DFT results

formula & space group & case & method & remark & result \\
\hline
the reaction Rh(hfac)(CO)* → Rh(CO)* + hfac* on Rh(100) & - & hfac: hexafluoroacetylacetonate & RPBE//rev-vdW-DF2 & - & activation energy (E$_a$) relative to the adsorbed reactant state 1.03 eV \\
NH$_2$/NH-terminated β-Si$_3$N$_4$(0001) (6.0 NH$_2$ nm⁻², 6.0 NH nm⁻²) & - & band of the twist of NH2 bonded to Hf and Si (mixed with the wag of NH2 bonded to Hf and Si; 2 modes per cell) at the reacting site before the step N-HfCl3* + N2H4 → N-HfCl2(NHNH2)* + HCl (earlier: HfCl4 binds at N-H and loses Cl as HCl), in-plane cell area of 1.5 nm² & r2SCAN+rVV10 & - & proportion of the band due to the named motion 67 % \\
gas-phase formation of SiBr$_3$N(CH$_3$)$_2$ and HBr from SiBr$_4$ and HN(CH$_3$)$_2$ by protonolysis & - & - & ωB97X-D3(BJ) & - & entropy of activation at 298 K and 1 bar (singlet pathway, from separated reactants) -171.2 J/(mol K); ZPE contribution to ΔH‡ relative to the separated reactants on the singlet surface 5.6 kJ/mol \\
sphalerite (zinc sulfide) & - & manganese dopant on a zinc site & DFT (r2SCAN) & - & no. of unpaired electrons for defect charge 0 5; m$_{loc}$(Mn), q = 0, PAW-sphere projection 4.35 μB \\
deprotonation of [Cr(C$_5$H$_7$O$_2$)(H$_2$O)$_4$]²⁺ in water to give [Cr(C$_5$H$_7$O$_2$)(OH)(H$_2$O)$_3$]⁺ and H⁺ & - & ligand, in any protonation state: acetylacetonate & ωB97M-V/SMD//B3LYP-D4 with no outer waters and a literature proton hydration energy & this method missed its lab check; the method's mean absolute error on like measurements is 4.1 log units & dissociation constant (pKa, 25 °C) -0.7; ΔG°_rxn(25 °C) -4.2 kJ/mol \\
film of ZrO$_2$ on SiO$_2$-covered Si(001) & - & O atom (bonded to 2 Si at 1.60 to 1.68 Å with an angle of 146°; 2.5 Å from the defect's centre; at the Si/SiO2 interface at the channel's upper face) at interstitial H (charge +1; 0.9 Å into the Si from the Si/SiO2 interface at the channel's upper face) in a stack & r2SCAN ΔSCF on HSE06 geometries & atoms' shifts narrowly missed their lab check; one small model of the interface & change in the same atom's O 1s binding energy on introducing the defect 0.93 eV \\
the reaction SiCl4* → SiCl3* + Cl* on Si-terminated MnP-type RhSi(011) (axes b < a < c) precovered with 20.2 Rh per nm² & - & 1.58 nm² cell & harmonic transition-state theory on optB88-vdW//rev-vdW-DF2 & the same calculation in rev-vdW-DF2 missed its lab check on clean surfaces' barriers; the saddle is mainly another motion than the bond's breaking; may be too fast, as any rise to the separated fragments isn't counted & log10 of the rate constant of the forward reaction in s⁻¹ at 200 °C 10.7; log10 of the rate constant of the forward reaction in s⁻¹ at 300 °C 11.0; log10 of the rate constant of the forward reaction in s⁻¹ at 400 °C 11.3; log10 of the reactive sticking coefficient at 300 °C 0.0 \\
hydroxylated rutile SnO2(110), with 4.7 terminal OH and 4.7 bridging OH per nm² & - & ordered monolayer of the silanetriol C18H40O3Si (O-H* + R-Si(OH)3 → O-Si(OH)2R* + H2O, R = octadecyl), coverage 4.66 molecules nm⁻², 2 per surface cell & rev-vdW-DF2 & this kind of calculation missed its lab check; sensitive to the slab's thickness; the silanes aren't cross-linked & monolayer thickness d between the uppermost atoms of the uncoated substrate and of the molecules, neglecting H 20.6 Å \\
In$_2$O$_3$ (amorphous) & - & O atom (bonded to 4 In; 3.93 Å from the defect) at interstitial H (charge -1; as H on metal; nearest metals In at 1.9 Å, In at 2.0 Å, In at 2.8 Å, In at 3.0 Å and In at 3.3 Å) & LAK on r2SCAN geometries & such values missed their lab check; a learned potential made the glass; usually not the lowest form at this charge & ¹⁷O quadrupole coupling C_Q (eQV_zz/h) -1.88 MHz \\
bare rutile TiO$_2$(110) & - & reaction H2 → H* + H* (dissociative adsorption), A = 1.15 nm² per surface cell & RPBE//r2SCAN+rVV10 & r2SCAN+rVV10 missed its lab check on barriers; sensitive to the slab's thickness & activation barrier relative to the adsorbed state 1.00 eV; energy of the transition state above the separated reactants 1.07 eV; effective energy barrier (largest climb from any state to any later state on the path) 1.07 eV \\
Si–O bond cleavage in Si(OH)$_3$-OTi(OH)$_3$ (titanium silicate cluster model) by OH⁻ in aqueous solution & - & microsolvated by 3 extra waters, 1 mol/L etchant, associative route & LC-ωPBE-D3(BJ)/SMD//B3LYP-D4 & this method missed its lab check; includes the metal's uptake of water; the metal may hold too few waters; forms with a further bridge, which can be much lower, were left out & free energy of TS1 (Si–O formation with H transfer) relative to the isolated reactants at 25 °C 10.4 kJ/mol \\
ordered Hf$_{0.5}$Zr$_{0.5}$O$_2$ & Pc, no. 7 & defect pair of a tungsten dopant on a hafnium site and an yttrium dopant on a zirconium site, polar orthorhombic phase, Hf and Zr in alternate (001) planes, charge -1, spin 1, about C1 symmetry, nucleus: W with 7 O at 1.96 to 2.28 Å, part of the defect and with the most spin & DD-PBE0 on HSE06 geometries & - & Voronoi spin population of the atom 1.495 electrons \\
MoO$_2$I on Mo(111) & - & - & rev-vdW-DF2 & a pose with a barely broken bond is lower; some starts fell apart, so it may be short-lived & shortest adsorbate-surface Mo-Mo bond length 2.49 Å; d(I_ads–Mo_surf), shortest 2.72 Å; d(O_ads–Mo_surf), shortest 2.02 Å; Mo–I bond length in the adsorbate 2.95 Å; longest Mo-O bond length in the adsorbate 2.01 Å \\
reactant complex of the gas-phase oxidative addition Rh(EtCp) + CH3CH2I → Rh(C2H5)(EtCp)I & - & spin triplet & ωB97M-V//ωB97X-D3(BJ) & not checked against measurements & enthalpy relative to the separated reactants at 298 K -94.5 kJ/mol \\
Co_Al at the Σ3 (112)[1$\bar{1}$0] STGB in L1₂ Al$_3$Sc & - & solute concentration per unit boundary area: 1.22 nm⁻² & PBEsol + Landauer transport & the same calculation in r2SCAN missed its lab check on pure metals' clean boundaries; what a magnetic solute adds depends strongly on the functional; the functionals differ on the solute's moment; may not be converged; its magnetic state is unsure & specific resistance of the spin-up channel 4.32 fΩ m²; spin-resolved specific resistance (spin down) 4.32 fΩ m² \\
first transition state in the aqueous cleavage of the Si-Si bond of SiH3-SiH3 (a cluster model of silicon) by F⁻ & - & 2 further explicit waters, etchant at 1 mol/L, associative path; at this point: Si-F forms & B3LYP-D4/C-PCM & - & silicon–silicon separation along the bond to the leaving group 2.350 Å; absolute value of the imaginary frequency 65 1/cm; length of the partially formed Si-F bond 2.019 Å; forming bond–leaving group bond angle 84 deg \\
diamond(111), with one F on each top C atom & - & etch step (*C)3CF + F(g) → (*C)2CF2 + *C• (F• breaking the C-C back bond), 0.88 nm² cell & transition-state theory on RPBE//r2SCAN+rVV10 & r2SCAN+rVV10 missed its lab check on barriers; semilocal DFT tends to lower or remove radicals' barriers & base-10 logarithm of the forward rate per unoccupied site in s⁻¹, from the gas at 1 Torr, 25 °C -96.3; base-10 logarithm of the forward rate per unoccupied site in s⁻¹, from the gas at 1 Torr, 250 °C -53.3; base-10 logarithm of the forward rate per unoccupied site in s⁻¹, from the gas at 1 Torr, 600 °C -30.3 \\
ligand-exchange pathway from SiF$_3$CH$_3$ + Al(CH$_3$)$_3$ to SiF$_2$(CH$_3$)$_2$ + Al(CH$_3$)$_2$F in the gas phase & - & - & PW6B95-D3(BJ)//ωB97X-D3(BJ) & not checked against measurements & enthalpic barrier at 298 K from infinitely separated reactants along the singlet reaction path 41.6 kJ/mol \\
a-InGaZnO (In:Ga:Zn = 1:3:6) & - & Zn atom (neighbours O at 1.90, 1.92, 1.99 and 2.08 Å; nearest metal Zn at 2.83 Å), quenched structure 5, no defects & HSE06 ΔSCF on r2SCAN geometries & not checked against measurements; a learned potential made the glass & Zn 2p XPS binding energy shift vs. the mean over Zn atoms in the defect-free film -0.05 eV \\
the second transition state in the aqueous cleavage of the Si-O bond of SiF3-OTi(OH)3 (a cluster model of a silicate of Ti) by water & - & 3 further explicit waters, in pure water, associative path; at this point: H transfer & B3LYP-D4/C-PCM & - & Si–O distance to the leaving group 1.761 Å; absolute value of the imaginary frequency 578 1/cm \\
cleavage of the Si-O bond of Si(CH$_3$)$_2$-O by H$_3$PO$_4$ in aqueous solution, ring Si(CH$_3$)$_2$O(SiH$_2$O)$_2$ (cluster model of a low-k organosilicate) & - & 3 extra explicit H2O, [etchant] = 1 M, direct route, no adduct & LC-ωPBE-D3(BJ)/SMD//B3LYP-D4 & this method missed its lab check & activation free energy at 25 °C (largest rise from the reactants or any earlier minimum) 94.2 kJ/mol; log10(k$_{Eyring}$/s⁻¹) per bond at 25 °C with 1 mol/L etchant -3.7 \\
an extra Ni atom in phosphosilicate glass with one P to eight Si & - & charge +1, Fermi level at mid-gap, mean over cells' lowest sites & DFT (r2SCAN) & not checked against measurements; the glass is a bond-switching model & solution energy relative to bulk Ni 1.95 eV; insertion energy relative to an isolated Ni atom -2.64 eV \\
cubic yttrium oxide & Ia$\bar{3}$, no. 206 & defect pair of a fluorine dopant on an oxygen site and a hafnium dopant on an yttrium site, charge -1, spin 1/2, on the Y site with 6 O at a mean 2.28 Å, about C1 symmetry, nucleus: Y with 6 O at 2.24 to 2.38 Å, 3.71 Å from the atom with the most spin & DD-PBE0 on HSE06 geometries & hardly checked against measurements for such a metal; the orbital term is left out, and may be large; the isotropic part lacks core polarization & A$_{iso}$(⁸⁹Y) -21.5 MHz; ⁸⁹Y uniaxial hyperfine constant (A∥ − a$_{iso}$)/2 -2.98 MHz \\
clean TiN(100) slab & - & N atom (in H3N2; bonded to H and N, and to Ti of the surface) of the adsorbed product of the step N2H4 → NHNH2* + H* (N2H4 dissociates at a bond to H), coverage 0.86 × 10¹⁴ cm⁻² & r2SCAN+rVV10 & the program warned about the relaxation's electronic state; the product may have lower forms & bonded N–H distance 1.02 Å; bonded N–N distance 1.45 Å; adsorbate–surface N–Ti bond length 2.01 Å; height h above the top non-H atom of the adsorbate-free slab 2.0 Å \\
slab of Si$_{0.5}$Ge$_{0.5}$(100)-(2×1) with one Cl at each end of every surface dimer & - & one impact of a neutral 25 eV Ne atom, incident along the surface normal, aim point 0.1 Å from the topmost Si, trajectory 0.64 Å from Cl (1.9 Å above the top) and 0.10 Å from a top Si, T = 0 K, depth measured down from the topmost host atom (negative above) & r2SCAN molecular dynamics & one trajectory, not a mean & distance of the incident particle from the nearest target atom 0.8 fs into the simulation 3.19 Å; distance of the incident particle from the nearest target atom 5 fs into the simulation 2.56 Å; distance of the incident particle from the nearest target atom 9.3 fs into the simulation 1.94 Å; distance of the incident particle from the nearest target atom 14 fs into the simulation 1.43 Å; distance of the incident particle from the nearest target atom 16.5 fs into the simulation 1.37 Å; distance of the incident particle from the nearest target atom 22.2 fs into the simulation 1.84 Å \\
dissociation of aqueous [Hg(C$_2$O$_4$)(H$_2$O)$_3$] into [Hg(C$_2$O$_4$)(OH)(H$_2$O)]⁻, H⁺ and H$_2$O & - & ligand, in any protonation state: oxalate & r2SCAN-D4/SMD//B3LYP-D4 with no outer waters and a literature proton hydration energy & the same calculation in ωB97M-V/SMD missed its lab check; the method's mean absolute error on like measurements is 4.0 log units & dissociation constant (pKa, 25 °C) 0.2 \\
H-decorated O vacancy near the interface of amorphous ZrO$_2$ on amorphous Al$_2$O$_3$ & - & within non-crystalline ZrO$_2$, 5.4 Å from interface no. 1 & HISS & one site in one model; the glass itself may hold the carrier; includes a wider rearrangement of the stack; its depth differs with its charge; the same calculation in HSE06 missed its lab check & trap energy E$_T$ − E$_V$ for the +1/-1 transition, with respect to the a-ZrO$_2$ valence band 5.01 eV \\
Al (aluminum) & Fm$\bar{3}$m, no. 225 & substitutional titanium dopant & DFT (r2SCAN) & - & magnetic moment on the Ti atom 0 μB; relaxation volume ΔV$_{rel}$ 0.7 Å³; closest Ti-Al contact 2.80 Å \\
wurtzite GaN & P63mc & Cd on Ga's site next to Mn on Ga's site, charge 0, spin 3/2, about Cs symmetry & DD-PBE0 on HSE06 geometries & - & net spin magnetization summed over all Cd sites 0.00 electrons; net spin magnetization summed over all Ga sites 0.10 electrons; net spin magnetization summed over all Mn sites 2.97 electrons; net spin magnetization summed over all N sites -0.08 electrons \\
(110) surface of silicon with every outermost atom terminated by a single hydrogen atom & - & etch step (*Si)(*SiH)SiI2 + HI(g) → (*Si)SiI3 + *SiH2 (HI breaking the Si-Si chain bond; once the site has reacted with 1 HI), simulation cell of 1.25 nm² & rev-vdW-DF2//r2SCAN+rVV10 & not checked against measurements; other bonds change too & E(product) − E(separated reactants) -1.69 eV \\
V_O near the Al$_2$SiO$_5$/GaN(0001) interface & - & 0.8 Å into amorphous Al$_2$SiO$_5$ from interface 1, Ga face (0001) of GaN against Al$_2$SiO$_5$, site bonded to 2 Al + 1 Ga & hybrid DFT (HSE06) & one site in one model; this method missed its lab check & (+1/0) charge transition level above the VBM of GaN 2.73 eV; E$_{CBM}$(GaN) − ε(+1/0) 0.48 eV; trap energy E$_T$ − E$_V$ for the +1/0 transition, with respect to the a-Al$_2$SiO$_5$ valence band 3.53 eV; thermodynamic transition level (+1/0), energy below the conduction band minimum of amorphous Al$_2$SiO$_5$ 2.19 eV \\
monoclinic ZrO2 & P21/c & C on O's site next to Mg on Zr's site, charge -1, spin 1/2, on the O site with 3 Zr at a mean 2.09 Å, about C1 symmetry, nucleus: Zr with 6 O at 2.10 to 2.29 Å and 1 C at 2.38 Å, 2.38 Å from the atom with the most spin & DD-PBE0 on HSE06 geometries & this charge is never the stable one; the isotropic part lacks core polarization & Zr-91 spin-dipolar hyperfine constant A$_{dip}$ (A∥ = A$_{iso}$ + 2A_dip) -9.65 MHz \\